Computed values

| Compound | Symmetry | Functional | Electron effective mass [m0] |
|---|---|---|---|
| BaZn7O8 | #156 | LAK | 0.24 |